First-principles data

Li2Sc2Zr5N8 in P-3m1; r²SCAN; volumetric mass density 5.77 g/cm^3; E_compound − E_competing phases 53 meV/atom; cohesive energy (E_coh) 6.37 eV atom⁻¹; density of states at the Fermi level 0.20 per eV per atom
cubic TaRhPb₂O₆ (311) in No. 225; r²SCAN; surface energy per unit area 1.2 J m⁻²
tetragonal strontium magnesium tungstate (112); r2SCAN+rVV10 (remark: perhaps lowered by a distortion); surface energy per unit area 1.4 J m⁻²
orthorhombic Ga₃Fe₁₉GeTe₄ in No. 25; r²SCAN; modulus of rigidity 46 GPa; modulus of elasticity in tension 121 GPa
cubic ScBi₃S₆ in No. 206; a learned potential, on slabs that it relaxed and DFT didn't; weighted surface energy ⟨γ⟩ from the Wulff construction (slabs optimised with an ML potential, not with DFT) 0.38 J m⁻²; fractional contribution of the dominant facet family to the Wulff surface area, using MLFF-relaxed rather than DFT-relaxed slabs 69 %; flatness of the equilibrium crystal shape from slabs relaxed with a machine-learning potential rather than DFT 1; Wulff shape elongation (MLIP-relaxed slabs, no DFT relaxation) 1; sphericity of the equilibrium crystal shape from slabs relaxed with a machine-learning potential rather than DFT 0.91
W9PbAs2 in P4/mmm; r²SCAN; Wulff-averaged surface energy 0.76 J m⁻²; relative area of the most exposed facet family in the Wulff construction 76 %; equilibrium crystal shape (ECS) flatness 6.53; particle elongation (Gibbs–Wulff construction) 1; sphericity of the equilibrium crystal shape 0.55; nanoparticle formation energy (size 5 nm) 0.231 eV atom⁻¹
FeGa4 in P4/mmm, (111) surface; r²SCAN; workfunction 4.6 eV
C40 tungsten disilicide; r2SCAN+rVV10; modulus of rigidity 169 GPa; modulus of elasticity in tension 410 GPa [experimental value: WSi2 (I4/mmm): shear modulus = 204 GPa, Young's modulus = 467.9 GPa]
orthorhombic manganese monoboride (MnB) in No. 63, (010) face; r²SCAN; surface energy per unit area 2.3 J m⁻²
hexagonal AlCu₃Ho₃Si₂ (213̄1) in No. 189; r²SCAN; surface energy per unit area 1.5 J m⁻²
Ni3Pt6InSn2Sb6 in P-62m; r²SCAN; volumetric mass density 11.58 g/cm^3; E_compound − E_competing phases 16 meV/atom; cohesive energy (E_coh) 4.47 eV atom⁻¹; density of states at the Fermi level 0.44 per eV per atom
cubic C₅₃O (110) in No. 216; r²SCAN; surface energy per unit area 3.9 J m⁻²
orthorhombic Pt₃NiW₂ in No. 28; r²SCAN; ΔHf -0.3 eV atom⁻¹
hexagonal W₄SeS₇ in No. 186, start: r²SCAN; GW (G0W0 from r2SCAN); calculated band gap 1.8 eV
trigonal MgBi₂YNaI₁₂ in No. 149; r²SCAN; net magnetization 0.0 μB/atom
Ca2MgPd13Si2 in I4mm; r²SCAN; atomic volume 16 Å3/atom
orthorhombic AlPtY in No. 62; HSE06; calculated band gap 0.0 eV
monoclinic In₂Au₁₅Cu₂Nb (321̄) in No. 12; r²SCAN (remark: on (32−1), next to Au and Nb); kinetic barrier to dissociation of surface-bound H₂ with the r2SCAN meta-GGA 0.29 eV; ETS for H₂ dissociation in r2SCAN -0.27 eV; r2SCAN energy of H₂ fragments coadsorbed on neighboring sites -0.37 eV
trigonal Sn₂In₅Sc₃Zn₂O₁₈ (101̄0) in No. 143; r²SCAN; surface energy per unit area 1.6 J m⁻²
orthorhombic AlCuBO₄ in No. 62; r2SCAN+U; atomic volume 9 Å3/atom
trigonal Hf₃Ni₂S₆ in No. 157; r²SCAN; modulus of rigidity 52 GPa; modulus of elasticity in tension 131 GPa
BaGdO2 in R-3m, (0001) surface; r²SCAN; surface energy per unit area 0.4 J m⁻²
rhombohedral neodymium oxide (Nd₂O₃) in No. 167; r²SCAN; ΔHf -3.6 eV atom⁻¹ [experimental value: Nd2O3 (hexagonal, P-3m1): formation enthalpy = -432.1 kcal/mol (298 K)]
tetragonal In₂Au₃CuZr₂ (201) in No. 115; r²SCAN; surface energy per unit area 1.2 J m⁻²